Calculated properties

α-cristobalite SiO2(101) with 4.9 Q³ silanols/nm², O atom (in C5H14InO; bonded to H, C and In; accepting an H bond from O, donating an H bond to O) of reacted InMe2(OiPr) (turned into C5H14InO (with H from the slab, on O)), coverage 0.61 per nm² by HSE06 ΔSCF on r2SCAN+rVV10 geometries (remark: not checked against measurements; other products may be lower) -> core-level O 1s binding-energy shift (relative to O bonded to C and In in gaseous InMe2(OiPr)) 3.22 eV
hydrogen interstitial (H_i) in amorphous InGaZnO4, charge -1, with H bonded to Ga at 1.76 Å, In at 1.97 Å, and 2.47 Å from the nearest O by r2SCAN (remark: a learned potential made the glass; this method's wavenumbers just missed their lab check) -> highest harmonic vibrational frequency of H 1391 1/cm, net atomic charge of H from Bader analysis -0.49 e